First-principles data

* CaTiPt2Ga (I-4m2): r2SCAN frequency of the lowest Γ-point optical mode (negative values denote imaginary frequencies) 95.08 1/cm